Computed values

compound	symmetry	system	functional	d_min(O-Mo) [Å]
cubic molybdenum (Mo)	Im3̄m	Mg_Mo + O_i defect complex, 108-site supercell, 1.84 Å apart, sharing 4 host neighbours, O beside 5 Mo	DFT-r2SCAN	1.95